First-principles data

We ran r²SCAN+rVV10 on V_F⁰ (2-fold site) in AgNi2GaF8 (Cmmm) (24-atom cell) and found that its net spin moment of the cell is 7 μB and its largest spin moment on one atom is 1.770 μB.
When V_S⁰ (site 6 of 8) in ZrNb2MoS8 (P3m1) (36-atom cell) is calculated with r²SCAN+rVV10 (remark: doubtful), the net spin moment of the cell is 6.708 μB and the largest spin moment on one atom is 0.504 μB.
We ran HSE06 on As_Se (site 2 of 2) in ordered PbS0.25Se0.75 (P4/mmm) (1 in 12) (remark: doubtful) and found that its net spin moment of the cell is 0.239 μB and its largest spin moment on one atom is 0.049 μB.
When C_O (3-fold site) in M-YTaO4 (12.5% C) is calculated with BEEF-vdW, the net spin moment of the cell is 2 μB and the largest spin moment on one atom is 0.698 μB.
We ran r²SCAN+D4 on Zn_Ga⁰ (next to 2 N) in Zn3Ga2Si3N8 (Cmm2) (32-atom cell) (remark: doubtful) and found that its net spin moment of the cell is 0.333 μB and its largest spin moment on one atom is 0.133 μB.
We ran r²SCAN+rVV10 on In_Cd in CdCr2SnO6 (R3) (1 in 4) and found that its net spin moment of the cell is 24.93 μB and its largest spin moment on one atom is 3.018 μB.
We ran PBEsol on Rh_Ta in orthorhombic LaTaO4 (25% Rh) and found that its net spin moment of the cell is 2 μB and its largest spin moment on one atom is 0.857 μB.
We ran WC on Ge_As (site 1 of 4) in CdIn4As4Se (R3m) (1 in 16) (remark: doubtful: the moment doesn't fit the electron count, so bands are partly filled on this k-mesh) and found that its net spin moment of the cell is 0.615 μB and its largest spin moment on one atom is 0.176 μB.
When P_Se in Hf2SnS5Se (P3m1) (1 in 4) is calculated with r²SCAN+D3(BJ) (remark: doubtful: the moment doesn't fit the electron count, so bands are partly filled on this k-mesh), the net spin moment of the cell is 0.753 μB and the largest spin moment on one atom is 0.154 μB.
We ran LDA on P_O (site 1 of 4) in CaGa4O7 (C2/c) (1 in 14) (remark: doubtful: the k-mesh, or the interpolation on it, may be too coarse) and found that its net spin moment of the cell is 0.500 μB and its largest spin moment on one atom is 0.280 μB.
We ran r²SCAN+rVV10 on Cd_Tl in Tl2ZrBr6 (C2/m) (1 in 8) and found that its net spin moment of the cell is 1 μB and its largest spin moment on one atom is 0.440 μB.
We ran EV93 on V_In⁰ (site 2 of 4) in ordered In0.5Al0.5P0.5Sb0.5 (P1) (32-atom cell) (remark: doubtful: the moment doesn't fit the electron count, so bands are partly filled on this k-mesh) and found that its net spin moment of the cell is 1.882 μB and its largest spin moment on one atom is 0.226 μB.